When the gas-phase dissociative electron attachment e⁻ + SeCl(OMe) → SeCl + OCH3⁻ is calculated with ωB97M-V//ωB97X-D3(BJ) (remark: not checked against measurements), the thermochemical threshold at 0 K is 0.79 eV.
When H atom elimination from CF3CH2CH3 upon gas-phase electron capture to leave the CH3CHCF3⁻ anion (parent molecule: 1,1,1-trifluoropropane) is calculated with B2GP-PLYP-D3(BJ)//ωB97X-D3(BJ) (remark: not checked against measurements), the thermochemical threshold at 0 K is 3.13 eV.
We ran B2GP-PLYP-D3(BJ)//ωB97X-D3(BJ) on the gas-phase dissociative ionization e⁻ + HfCl3(OSiMe3) → HfCl3 + OSiMe3⁺ (rearranged) + 2 e⁻ (remark: not checked against measurements) and found that its thermochemical threshold at 0 K is 12.26 eV.
When the gas-phase dissociative ionization e⁻ + Mo(PF3) → Mo⁺ + PF3 + 2 e⁻ is calculated with CCSD(T)//ωB97X-D3(BJ) (remark: not checked against measurements; a ground state's spin is unsure), the thermochemical threshold at 0 K is 7.16 eV.
We ran ωB97M-V//ωB97X-D3(BJ) on dissociative electron capture by gaseous SnCl(NH2)3 to give Sn(NH2)3 + Cl⁻ (remark: not checked against measurements) and found that its thermochemical threshold at 0 K is 0.36 eV.
We ran PBE0-D3(BJ)//ωB97X-D3(BJ) on the gas-phase dissociative ionization e⁻ + Hhfac → hfac⁺ (rearranged) + H + 2 e⁻ (parent molecule: hexafluoroacetylacetone (enol), hfac: the neutral radical of the hexafluoroacetylacetonato ligand) and found that its thermochemical threshold at 0 K is 14.19 eV.
When the formation of the SiHBrI⁺/Br⁻ ion pair in electron collisions with free SiHBr2I molecules is calculated with ωB97M-V//ωB97X-D3(BJ) (remark: not checked against measurements), the thermochemical threshold at 0 K is 8.00 eV.
When the gas-phase dissociative ionization e⁻ + SbEt3 → SbEt2⁺ + C2H5 + 2 e⁻ is calculated with PBE0-D3(BJ)//ωB97X-D3(BJ) (remark: not checked against measurements), the thermochemical threshold at 0 K is 9.51 eV.
We ran r2SCAN-D4//ωB97X-D3(BJ) on the gas-phase dissociative ionization e⁻ + Ru(CO)3(OH2) → Ru(CO)2(OH2) + CO⁺ + 2 e⁻ (remark: not checked against measurements) and found that its thermochemical threshold at 0 K is 15.66 eV.
When the gas-phase ion-pair formation e⁻ + Al(iPr)Cl2 → AlCl2⁻ + iPr⁺ + e⁻ is calculated with r2SCAN-D4//ωB97X-D3(BJ) (remark: not checked against measurements), the thermochemical threshold at 0 K is 8.12 eV.
When the gas-phase dissociative electron attachment e⁻ + NbO(OH)3 → NbO(OH)2⁻ + OH is calculated with B2GP-PLYP-D3(BJ)//ωB97X-D3(BJ) (remark: not checked against measurements), the thermochemical threshold at 0 K is 4.19 eV.
We ran PBE0-D3(BJ)//ωB97X-D3(BJ) on electron-impact cracking of SiOI gas to SiO⁺ + I + 2e⁻ (remark: not checked against measurements) and found that its thermochemical threshold at 0 K is 12.22 eV.